{"compound": "a-HfO2 on a-InGaZn4O7", "system": "O atom (bonded to 1 H at 0.99 Å and 3 Hf at 2.14 to 2.40 Å; bonded to the added H; 2.6 Å into the amorphous HfO2 from the interface) at interstitial H (charge +1; 1.8 Å into the amorphous HfO2 from the interface) in a stack", "method": "r²SCAN ΔSCF on HSE06 geometries", "remark": "atoms' shifts narrowly missed their lab check; one small model of the interface", "core-level O 1s binding-energy shift (relative to the mean line inside the amorphous HfO2 without the defect) [eV]": 1.84}
{"compound": "cubic HfC", "space_group": "#225", "system": "stretched along [111], otherwise unconstrained", "method": "r²SCAN", "remark": "past the first instability in r2SCAN", "lowest phonon frequency (over a small supercell's wavevectors without the translations, negative if imaginary, at 17.5% tensile strain) [THz]": -1.00, "lowest phonon frequency (over a small supercell's wavevectors without the translations, negative if imaginary, at 20% tensile strain) [THz]": -1.69, "lowest phonon frequency (over a small supercell's wavevectors without the translations, negative if imaginary, at 30% tensile strain) [THz]": -2.98}
{"compound": "thermal ALD recipe for Rh on Rh(111) (Rh(Me-amd)(CO)2 pulse, purge, HCHO pulse, purge)", "system": "doses: 10 Pa for 2 s then 100 Pa for 10 s, with 5 s purges, Me-amd: N,N'-dimethylacetamidinate", "method": "a mean-field microkinetic model on RPBE//rev-vdW-DF2 (worse than guessing on published processes)", "remark": "this model missed its lab check; the model has no sink for the precursor's carbon, so any that stays limits growth; no sign that the precursor is stable; near this end, growth that counts as self-limited may still rise with the dose", "highest temperature of the ALD window (scanned from 50 to 400 °C) [°C]": 175}
{"compound": "outward diffusion of O at the stepped Ru(10-15) surface", "system": "the most weakly bound atom of an adsorbed layer of 14.8 O atoms/nm² (15 per cell), with the others left on the surface, from its most stable site up to 2.15 Å deep to that on the surface", "method": "RPBE on rescaled rev-vdW-DF2 geometries", "remark": "not checked against measurements; the highest saddle may be that of a move along the surface", "overall barrier (without zero-point energy) [eV]": 0.56}